Calculated properties

Within HSE, Ba4Ca3Ge4Mg [#6] is found to have a BaCaGe–BaMgGe mixing energy (Pnma endmembers as reference) of 8.285 meV atom⁻¹.